At the LAK on r2SCAN geometries level, InSb (F-43m) with S replacing 1.56% of the Sb atoms (2.3×10²⁰ cm⁻³) (neutral dopants in a periodic supercell, lattice constants fixed at the undoped r2SCAN+rVV10 values, without SOC) (remark: the same calculation in HSE06 missed its lab check; the band is ill-defined at some k-points; the sampled k-points may miss some valleys) shows an optical m* for n-type carriers of 0.167 m_0 and an ωp (unscreened) of 1.36 eV.
According to HSE06 on r2SCAN geometries, cubic ZnS (F-43m) with Br on 6.25% of the S sites (1.6×10²¹ cm⁻³) (periodic array of neutral dopants, at the undoped r2SCAN lattice, no spin-orbit coupling) (remark: this method missed its lab check; the sampled k-points may miss some valleys) has an optical m* for n-type carriers of 0.454 m_0 and an ωp (unscreened) of 2.20 eV.